First-principles data

NbTaB3 (No. 63)
functional: r²SCAN
energy of formation: -0.82 eV per atom

C5H5CuN6O (No. 14)
functional: r²SCAN+rVV10
electrons per atom (filled shells, Cu 3d): 9.6
band centre from the valence band top (filled shells, Cu 3d): -1.62 eV
electrons per atom (filled shells, C 2p): 2.2
band centre from the valence band top (filled shells, C 2p): -7.24 eV
electrons per atom (filled shells, O 2p): 4.6
band centre from the valence band top (filled shells, O 2p): -5.01 eV

GaLiRb2As2 (No. 72)
functional: r²SCAN+rVV10
mean electron mass: 0.66 electron masses

Y2Pd5Cu5 (Pmmm)
functional: r²SCAN
resistivity times mean free path along worst axis: 19.3 ×10⁻¹⁶ Ω m²

Ir5RuV6 (No. 65)
functional: r²SCAN
elastic constant (C44): 133 GPa
elastic constant (C55): 135 GPa
elastic constant (C66): 181 GPa

Hf3Rh2Pd (P4/mmm)
functional: r²SCAN
interband ε2 (3 eV): 6.6
interband ε2 (5 eV): 12

NiCo5Sc2B2 (No. 127)
functional: r²SCAN
plasma frequency: 2.76 eV
rms Fermi velocity: 2.50 ×10⁵ m/s
resistivity times mean free path: 20.0 ×10⁻¹⁶ Ω m²
lowest plasma frequency: 2.09 eV
highest plasma frequency: 3.75 eV
resistivity times mean free path along best axis: 12.2 ×10⁻¹⁶ Ω m²

Rh2Zr6N (No. 12)
functional: r²SCAN
resistivity times mean free path along worst axis: 19.8 ×10⁻¹⁶ Ω m²

Sc6SiAs2Te3 (No. 12)
functional: r²SCAN
permittivity at 633 nm (ε1): 7.0
permittivity at 633 nm (ε2): 11

AuCoCs2I6 (No. 69)
functional: r²SCAN+U+rVV10
net moment: 0.00 μB per atom

SnCa2GeSe4 (No. 10)
functional: r²SCAN+SOC
valence spin splitting: 0.00 meV
valence spin splitting coefficient α: 0.00 eV Å
conduction spin splitting: 0.00 meV
conduction spin splitting coefficient α: 0.00 eV Å

NdCeCs2S4 (No. 164)
functional: r²SCAN+rVV10
electrons per atom (filled shells, Cs 5p): 6.0
band centre from the valence band top (filled shells, Cs 5p): -9.67 eV
electrons per atom (filled shells, Ce 5d): 1.7
electrons per atom (filled shells, Ce 4f): 1.2
band centre from the valence band top (filled shells, Ce 4f): -0.32 eV
electrons per atom (filled shells, Nd 5d): 1.7

SnCoAs (No. 31)
functional: r²SCAN
field gradient Vzz (As): -13.1 ×10²¹ V/m²
field gradient's asymmetry (As): 0.47
quadrupole coupling size (As): 98.2 MHz
highest NQR line (As): 50.9 MHz

Sc3Pd2Al3Si (P-62m)
functional: r²SCAN
calculated band gap: 0.00 eV

V2Ag2O7 (No. 15)
functional: r²SCAN
net moment: 0.00 μB per atom

BiLi5Si2O8 (No. 5)
functional: r²SCAN
energy of formation: -2.38 eV per atom